{"compound": "tetragonal InNi2Sn", "space_group": "P4/mmm", "system": "on the lattice of PdNi2Sn", "method": "AM05", "density of electronic states g(E) within roughly 0.2 eV on either side of the Fermi level [states/eV per atom]": 0.460, "mean carrier speed at the Fermi energy [10⁵ m/s]": 5.806, "largest on-site spin moment [Bohr magnetons]": 0.000}
{"compound": "hexagonal MgScCu2", "space_group": "P63/mmc", "system": "on the lattice of MgLaCu2", "method": "HSE06", "density of electronic states g(E) within roughly 0.2 eV on either side of the Fermi level [states/eV per atom]": 0.603}
{"compound": "HfMoGa", "space_group": "I4mm", "method": "PBEsol", "density of electronic states g(E) within roughly 0.2 eV on either side of the Fermi level [states/eV per atom]": 0.975, "mean carrier speed at the Fermi energy [10⁵ m/s]": 2.444, "G_Hill [GPa]": 70.32, "E_Hill [GPa]": 184.8, "C11 [GPa]": 246.3, "C12 [GPa]": 141.1}
{"compound": "trigonal HfZrS2Te2", "space_group": "P-3m1", "system": "+1.5% biaxial strain in the (0001) plane", "method": "LDA (VWN)", "density of electronic states g(E) within roughly 0.2 eV on either side of the Fermi level [states/eV per atom]": 0.322}
{"compound": "tetragonal tricopper silicide (Cu3Si)", "space_group": "P4/mmm", "system": "on the lattice of Ru3Si", "method": "r²SCAN", "density of electronic states g(E) within roughly 0.2 eV on either side of the Fermi level [states/eV per atom]": 0.278, "mean carrier speed at the Fermi energy [10⁵ m/s]": 8.532, "unscreened plasma energy averaged over polarisation directions [eV]": 7.545, "intraband plasma energy for polarisation parallel to the basal plane [eV]": 7.855, "free-carrier plasma energy in the c direction [eV]": 6.884, "ρ_0λ averaged over transport directions [10⁻¹⁶ Ω m²]": 8.677}
{"compound": "monoclinic Ag5Sn", "space_group": "C2", "system": "-1% biaxial strain in the (100) plane", "method": "vdW-DF3-opt2", "density of electronic states g(E) within roughly 0.2 eV on either side of the Fermi level [states/eV per atom]": 0.280}
{"compound": "tetragonal AuIn2Sn", "space_group": "I-4m2", "method": "LDA", "density of electronic states g(E) within roughly 0.2 eV on either side of the Fermi level [states/eV per atom]": 0.409, "mean carrier speed at the Fermi energy [10⁵ m/s]": 12.14}
{"compound": "orthorhombic hafnium monosilicide (HfSi)", "space_group": "Cmcm", "method": "PBEsol", "density of electronic states g(E) within roughly 0.2 eV on either side of the Fermi level [states/eV per atom]": 0.257, "G_Hill [GPa]": 98.41, "E_Hill [GPa]": 245.7, "structural energy difference relative to the Pnma form [meV/atom]": 2.20, "Poisson's ratio (Voigt–Reuss–Hill average)": 0.248, "longitudinal wave velocity of the polycrystalline aggregate [km/s]": 5.341}
{"compound": "tetragonal TaMo2", "space_group": "P4/mmm", "method": "HISS", "density of electronic states g(E) within roughly 0.2 eV on either side of the Fermi level [states/eV per atom]": 0.393}
{"compound": "orthorhombic Mn2FeB2", "space_group": "Cmmm", "method": "vdW-DF-cx", "density of electronic states g(E) within roughly 0.2 eV on either side of the Fermi level [states/eV per atom]": 0.724, "electron spin polarization in an energy window around E_F [%]": 29.25, "largest on-site spin moment [Bohr magnetons]": 2.326}
{"compound": "rhombohedral BaPtZnIn", "space_group": "R3m", "method": "vdW-DF3-opt2", "density of electronic states g(E) within roughly 0.2 eV on either side of the Fermi level [states/eV per atom]": 0.506, "mean carrier speed at the Fermi energy [10⁵ m/s]": 4.745}
{"compound": "MgYAlPb2", "space_group": "P3m1", "method": "r2SCAN+SOC", "density of electronic states g(E) within roughly 0.2 eV on either side of the Fermi level [states/eV per atom]": 0.177}
{"compound": "TiSTe", "space_group": "P-3m1", "system": "-1.5% biaxial strain in the (0001) plane", "method": "rVV10", "density of electronic states g(E) within roughly 0.2 eV on either side of the Fermi level [states/eV per atom]": 0.533, "E_strained − E_unstrained [meV/atom]": 3.900, "mean in-plane stress (negative in compression) [GPa]": -1.845}
{"compound": "tetragonal NbAuAl2", "space_group": "P4/mmm", "system": "on the lattice of NbRhAl2", "method": "LDA", "density of electronic states g(E) within roughly 0.2 eV on either side of the Fermi level [states/eV per atom]": 0.367, "mean carrier speed at the Fermi energy [10⁵ m/s]": 5.740}
{"compound": "orthorhombic Sn3SiGe4", "space_group": "Pmm2", "method": "r²SCAN", "density of electronic states g(E) within roughly 0.2 eV on either side of the Fermi level [states/eV per atom]": 0.040}
{"compound": "monoclinic HfTiGeSi3", "space_group": "C2", "method": "PBEsol", "density of electronic states g(E) within roughly 0.2 eV on either side of the Fermi level [states/eV per atom]": 0.336, "G_Hill [GPa]": 103.5, "E_Hill [GPa]": 249.9, "unscreened plasma energy averaged over polarisation directions [eV]": 5.323, "ρ_0λ averaged over transport directions [10⁻¹⁶ Ω m²]": 12.54, "Poisson's ratio (Voigt–Reuss–Hill average)": 0.207}
{"compound": "tetragonal TiNi2Si2", "space_group": "I4/mmm", "method": "BLYP", "density of electronic states g(E) within roughly 0.2 eV on either side of the Fermi level [states/eV per atom]": 0.812}
{"compound": "TaNbCN", "space_group": "Imm2", "method": "PBEsol", "density of electronic states g(E) within roughly 0.2 eV on either side of the Fermi level [states/eV per atom]": 0.590, "mean carrier speed at the Fermi energy [10⁵ m/s]": 3.145, "G_Hill [GPa]": 213.2, "E_Hill [GPa]": 523.9, "unscreened plasma energy averaged over polarisation directions [eV]": 4.256, "ρ_0λ averaged over transport directions [10⁻¹⁶ Ω m²]": 9.673}
{"compound": "hexagonal YNiAs", "space_group": "P63/mmc", "method": "WC", "density of electronic states g(E) within roughly 0.2 eV on either side of the Fermi level [states/eV per atom]": 0.461}
{"compound": "rhombohedral MgSc2O", "space_group": "R-3m", "method": "MS2", "density of electronic states g(E) within roughly 0.2 eV on either side of the Fermi level [states/eV per atom]": 0.638, "mean carrier speed at the Fermi energy [10⁵ m/s]": 3.086}
{"compound": "TaAu3", "space_group": "Pmmn", "method": "LDA", "density of electronic states g(E) within roughly 0.2 eV on either side of the Fermi level [states/eV per atom]": 0.321}
{"compound": "W2GeSi3", "space_group": "C2", "method": "SG4", "density of electronic states g(E) within roughly 0.2 eV on either side of the Fermi level [states/eV per atom]": 0.357}
{"compound": "trigonal BaSrPd2P2", "space_group": "P-3m1", "method": "r²SCAN", "density of electronic states g(E) within roughly 0.2 eV on either side of the Fermi level [states/eV per atom]": 0.597, "unscreened plasma energy averaged over polarisation directions [eV]": 4.564, "intraband plasma energy for polarisation parallel to the basal plane [eV]": 5.562, "free-carrier plasma energy in the c direction [eV]": 0.787, "ρ_0λ averaged over transport directions [10⁻¹⁶ Ω m²]": 18.31, "bulk resistivity × MFP, basal plane [10⁻¹⁶ Ω m²]": 12.60}
{"compound": "TaPtZn2", "space_group": "P4mm", "method": "HSE06", "density of electronic states g(E) within roughly 0.2 eV on either side of the Fermi level [states/eV per atom]": 0.232, "mean carrier speed at the Fermi energy [10⁵ m/s]": 7.255}